According to r²SCAN, LuAl3O6 (R3) (+0.8% uniaxial strain along [1-100]) (remark: doubtful) has a hole mass (harmonic mean over directions) of 2.440 m_e.
At the r2SCAN+rVV10 level, tetragonal bismuth(III) oxychloride shows a hole mass (harmonic mean over directions) of 1.035 m_e.
At the PBE level, GeSi2O6 (C2) (+1.5% uniaxial strain along [001], other dimensions held) (remark: doubtful) shows a hole mass (harmonic mean over directions) of 3.889 m_e.
According to r2SCAN+rVV10, WMoS3Se (Cm) (-0.75% biaxial strain in the (100) plane) has a hole mass (harmonic mean over directions) of 0.794 m_e.
According to PBE+D3(BJ), AsSbSe2Te (R3m) (remark: doubtful: the gap is so narrow that the bands may be inverted) has a hole mass (harmonic mean over directions) of 0.117 m_e.
At the LDA (VWN) level, CsKBr2 (P-3m1) shows a hole mass (harmonic mean over directions) of 1.340 m_e.
At the LDA (VWN) level, matlockite-type SrFCl (P4/nmm) shows a hole mass (harmonic mean over directions) of 1.415 m_e.
According to PBEsol, potassium hexabromostannate(IV) (K2SnBr6) (P21/c) (-1.5% biaxial strain in the (001) plane) (remark: doubtful) has a hole mass (harmonic mean over directions) of 2.829 m_e.